Simulation summary

FeNi6Pd in P4/mmm | DFT-r2SCAN | colour parameter L* 87 | CIE 1976 a* coordinate -2 | color parameter b* 2 | CIELAB chroma C* 3
BaIrZn2Ga in P4/mmm | DFT-r2SCAN | colour parameter L* 69 | CIE 1976 a* coordinate 0.00 | color parameter b* -6 | CIELAB chroma C* 6
Hf3Ni2Rh in Cmmm | DFT-r2SCAN | colour parameter L* 72 | CIE 1976 a* coordinate 1 | color parameter b* 5 | CIELAB chroma C* 5
Y2Pd5Au5 in C2/m | DFT-r2SCAN | colour parameter L* 77 | CIE 1976 a* coordinate 1 | color parameter b* 1 | CIELAB chroma C* 2
LaAgGa in Pmma | DFT-r2SCAN | colour parameter L* 76 | CIE 1976 a* coordinate -4 | color parameter b* 2 | CIELAB chroma C* 5
Pd2SnSb in Pbcm | DFT-r2SCAN | colour parameter L* 85 | CIE 1976 a* coordinate -2 | color parameter b* 9 | CIELAB chroma C* 9
ScMgPt4Ga2 in P4/mmm | DFT-r2SCAN | colour parameter L* 80 | CIE 1976 a* coordinate 1 | color parameter b* 8 | CIELAB chroma C* 8
La2Mg4PdPt in Amm2 | DFT-r2SCAN | colour parameter L* 83 | CIE 1976 a* coordinate -1 | color parameter b* 4 | CIELAB chroma C* 5
ScHf5N5 in C2/m | DFT-r2SCAN | colour parameter L* 79 | CIE 1976 a* coordinate 1 | color parameter b* 7 | CIELAB chroma C* 7
ScC in Pnma | DFT-r2SCAN | colour parameter L* 60 | CIE 1976 a* coordinate 0.00 | color parameter b* 1 | CIELAB chroma C* 1
Pd5Au4Al4 in I4/m | DFT-r2SCAN | colour parameter L* 80 | CIE 1976 a* coordinate 3 | color parameter b* 4 | CIELAB chroma C* 5
Y2CuP in Amm2 | DFT-r2SCAN | colour parameter L* 67 | CIE 1976 a* coordinate 7 | color parameter b* 1 | CIELAB chroma C* 7
Pd4CuAg3 in I4/mmm | DFT-r2SCAN | colour parameter L* 81 | CIE 1976 a* coordinate 1 | color parameter b* 7 | CIELAB chroma C* 7
LaRuIr2Ga4 in R-3m | DFT-r2SCAN | colour parameter L* 73 | CIE 1976 a* coordinate 2 | color parameter b* -3 | CIELAB chroma C* 3
MgPt in P4/mmm | DFT-r2SCAN | colour parameter L* 86 | CIE 1976 a* coordinate 1 | color parameter b* 4 | CIELAB chroma C* 4
Pd6Ag2P in Fm-3m | DFT-r2SCAN | colour parameter L* 75 | CIE 1976 a* coordinate 10 | color parameter b* 4 | CIELAB chroma C* 11